DFT results

[LDA] TaSn2PtSe8 [P3m1]: density of states within about 0.4 eV of the Fermi energy = 0.233 states/eV per atom